Simulation summary

- am-InGaZnO4, Zn atom (bonded to 4 O; 2.58 Å from the defect) at interstitial H (charge +1; as a hydroxyl; nearest metals Zn at 2.3 Å, Zn at 2.3 Å, Zn at 2.6 Å, Zn at 2.6 Å and In at 2.8 Å): r2SCAN (remark: not checked against measurements; a learned potential made the glass; without the cell's charged background, about 0.2 eV higher per unit of positive charge; with the core hole its sign may differ) ΔE_B(Zn 1s, initial state) with respect to the pristine-film Zn average 0.07 eV, initial-state ΔBE(Zn 1s) vs. the same atom without the defect 0.05 eV
- amorphous In-Ga-Zn oxide (In:Ga:Zn = 5:1:6), Zn atom (bonded to 4 O; 3.79 Å from the defect) at an O vacancy holding one H (charge -1; as H on metal; the missing O was bonded to 3 In; nearest metals In at 1.9 Å, In at 2.2 Å, In at 2.4 Å, In at 2.5 Å and Ga at 3.6 Å): r2SCAN (remark: not checked against measurements; a learned potential made the glass; it may ionize in a larger cell; metals trap two of the electrons, and in HSE06 such forms are almost never as stable as charge +1; includes a lasting rearrangement of the glass; without the cell's charged background, about 0.2 eV higher per unit of positive charge; with the core hole its sign may differ) ΔE_B(Zn 1s, initial state) with respect to the pristine-film Zn average -0.23 eV, initial-state ΔBE(Zn 1s) vs. the same atom without the defect -0.22 eV
- amorphous Ga-Zn oxide (Ga:Zn = 1:5), Zn atom (bonded to 4 O; 3.73 Å from the defect) at an O vacancy holding one H (charge -1; as H on metal; the missing O was bonded to 4 Zn; nearest metals Zn at 1.4 Å, Zn at 1.6 Å, Zn at 1.8 Å, Zn at 2.2 Å and Zn at 3.6 Å): r2SCAN (remark: not checked against measurements; a learned potential made the glass; metals trap two of the electrons, and in HSE06 such forms are almost never as stable as charge +1; without the cell's charged background, about 0.2 eV higher per unit of positive charge; with the core hole its sign may differ) ΔE_B(Zn 1s, initial state) with respect to the pristine-film Zn average 0.05 eV, initial-state ΔBE(Zn 1s) vs. the same atom without the defect -0.05 eV
- amorphous oxide of In and Zn in the atomic ratio 1:3, Zn atom (bonded to 4 O; 3.52 Å from the defect) at an O vacancy (charge +2; the missing O was bonded to 2 In and 2 Zn; nearest metals In at 2.1 Å, Zn at 2.6 Å, Zn at 2.6 Å, In at 2.7 Å and Zn at 3.2 Å): r2SCAN (remark: not checked against measurements; a learned potential made the glass; includes a lasting rearrangement of the glass; without the cell's charged background, about 0.2 eV higher per unit of positive charge; with the core hole its sign may differ) ΔE_B(Zn 1s, initial state) with respect to the pristine-film Zn average -0.31 eV, initial-state ΔBE(Zn 1s) vs. the same atom without the defect -0.27 eV